At the LDA level, GaBiSe2Te (space group No. 156) (+1.6% isotropic strain within the (0001) plane) shows a volume of 25.8 Å³/atom. According to PET-OMat-S (machine-learned potential), spinel CoFe2O4 (space group Fd-3m) has a volume of 11.2 Å³/atom. At the r2SCAN level, Ag3Cu2NiIn2 (space group R3m) shows a volume of 16.0 Å³/atom. At the rVV10 level, AgPbOBr (space group No. 129) (at a pressure of 3 GPa) shows a volume of 24.0 Å³/atom.